Calculated properties

compound, space group, system, method, remark, result
zincblende boron nitride, -, "nearest-neighbor H_i–C_B pair, most stable configuration of each charge state", DD-r2SCAN, not checked against measurements, donor level (+1/0) above E_v 3.12 eV; pressure coefficient of ε(+1/0) − E_V 4 meV/GPa; pressure coefficient of E_C − ε(+1/0) 0 meV/GPa
zincblende cadmium sulphide, F-43m, Ru_i center, DD-RSH-CAM, a lower state may be missing; less sure for a partly filled d or f shell; this method missed its lab check, triple donor level (+3/+2) above E_v 0.35 eV; triple donor level (+3/+2) below E_c 2.33 eV; double donor level (+2/+1) above E_v 1.32 eV; double donor level (+2/+1) below E_c 1.36 eV